Computed values

hydroxylated monoclinic ZrO2(001), with 7.5 bridging OH per nm², surface Zr atom (bonded to 6 O, and to Cl of the adsorbate; 1.1 Å below the adsorbate-free surface's top heavy atom) beside the adsorbed product of the step O-H* + AlCl3 → O-AlCl2* + HCl, coverage 0.93 per nm² by r2SCAN ΔSCF on r2SCAN+rVV10 geometries (remark: its lab check passed, but had no case like this; its calibration, in a metal, may not carry over; the product may have lower forms; less sure for a transition metal in a compound) -> BE(Zr 3d5/2) relative to E_vac of the surface prior to adsorption (single-line experimental calibration) 186.62 eV